First-principles data

DFT (r2SCAN) predicts that the (001) surface of Li2YSc6ZrV2N11 (Pm) has a surface energy σ of 0.46 J m-2. DFT (r2SCAN) predicts that a (021) slab of orthorhombic YNi$_2$ (Cmcm) (ISPIN = 1) has a surface energy σ of 1.59 J m-2.